Computed values

formula, space group, system, method, remark, WF [eV]
Mg3Sc4Ru, P4/mmm, "(110) face, 6.8 Å film", GGA-PBEsol, -, 3.56
Sr2Pt3Zn6, -, "slab cut parallel to the (10-10) plane, about 13 Å thick (on the ordered crystal's own axes), with Au for the outermost Pt", HSE, -, 3.44
Sn6AsTe3S2, C2/m, "(010) face, 6.4 Å film", HSE, -, 4.43
Zr2IrZn, P21/m, "(010) face, 8.6 Å film", SG4, -, 3.85
TiVWMn, F-43m, "(110) face, 8.5 Å film", HSE, -, 4.66
TiSnSSe3, -, "neutral Se vacancy defect (Vac_Se) (site 5 of 6) in a sheet, 36-atom cell", LDA, doubtful, 5.83
Fe3Al2Ge, P63/mmc, "(10-10) surface, 8.4 Å film", GGA-PBEsol, -, 4.49
Ga4S3Te3, Cm, "two-dimensional structure, 1 layer", mBEEF, doubtful, 5.12
IrB, -, "slab cut parallel to the (100) plane, about 8 Å thick, with Co for the outermost Ir", TM, -, 4.99
rhombohedral Ni3Se2, R32, "(10-10) surface, 10.3 Å film", HSEsol, -, 5.27
Ra2SrPtO6, Fm-3m, "(110) face, 9.1 Å film", r²SCAN, -, 4.57
Nb4VC5, -, "slab cut parallel to the (110) plane, about 9 Å thick ({321} on the underlying cubic axes), with Cr for the outermost Nb", TM, -, 4.40
TiV2Mo, Fm-3m, "(110) face, 8.6 Å film", LDA, -, 4.24
V9Ir, C2/m, "(100) surface, 12.0 Å film", HSE, -, 3.80
Ba3LaO4, C2/m, "(010) surface, 7.5 Å film", HSE, -, 2.83
ZrTe3, -, "neutral Zr vacancy defect (Vac_Zr) in a sheet, 32-atom cell", r²SCAN, doubtful, 5.07